Simulation summary

MgIn₂S₂Te₂ (#5); DFT-PBEsol; bulk modulus B 28 GPa
BaGaBO₃F₂ (#176), Zn substituting for Ga, substitution level 1/6; DFT-PBEsol; total spin moment per cell 1 μB; largest local spin magnetic moment μ_spin 0.114 μB
TiHfTaSe6 (Cm), sheet, 1 layer; TASK; E_vac − EF 4.9 eV
ordered Hf₀.₆Ti₀.₄C (#12), Ag substituting for Ti, substitution level 1/6; optB88-vdW (remark: doubtful: it includes the strain energy of another functional's geometry); energy of substitution 6.9 eV
Ca₃Au₂Zn₉ (#12), neutral Zn vacancy defect (9-fold site), supercell of 28 atoms; r²SCAN+SOC; mean density of states in a window of roughly ±0.4 eV centred on EF 0.392 states/eV per atom
InGa₄As₂Sb₃ (#119); MACE-MPA-0 (machine-learned potential); bulk modulus B 48 GPa
Rb₂Cd₂OSe₂ (#12), (010)-oriented surface, 6.4 Å thick; r²SCAN+D4; ionization energy 4.6 eV
Rh₃Ni₃Cu₂Al₈ (#123); AM05; mean density of states in a window of roughly ±0.4 eV centred on EF 0.386 states/eV per atom
Cd6HgSeTe6 (R3m), Br substituting for Te (site 4 of 6), 1 in 18; MS-PBEl (remark: doubtful: it includes the strain energy of another functional's geometry); energy of substitution 0.3 eV
Mo₂S₂SeTe (#6); r²SCAN+D3(BJ); unit-cell parameter a 5.675 Å; unit-cell edge length b 3.295 Å; unit cell dimension c 6.907 Å; theoretical density 6.238 g/cm^3; mean distance to the closest neighbouring atom 2.471 Å; average bond length from Mo to its 6 closest atoms 2.513 Å
MgGd3O (R-3m), Cd substituting for Mg, 1 in 6; DFT-PBEsol; unit-cell parameter a 6.792 Å; unit cell dimension c 8.350 Å; mean dopant–neighbour distance over the 12 closest atoms 3.390 Å; ΔV_atom/V_atom -0.456 %
Sc₅Sb₄S (#139), (110)-oriented surface, 5.7 Å thick; hybrid DFT (HSE06); E_vac − EF 3.8 eV
Fe₂Co₂Ge, (0001) slab, approximately 12 Å thick, indexed in the unit cell of the ordered structure; GAM; E_vac − EF 3.8 eV
Ti2MnTe6 (P-3m1), neutral Te vacancy (site 1 of 3), 36-atom cell, from the pure elements; DFT (LDA) (remark: doubtful: it includes the strain energy of another functional's geometry); formation enthalpy 1.5 eV
CdHg₃ZnTe₅ (#44); hybrid DFT (HSE06); volume per atom 34 A^3/atom
MnSnS₄ (#10), two-dimensional (2D) nanosheet, 1-layer; rVV10; cleavage energy Ecl 0.4 J m⁻²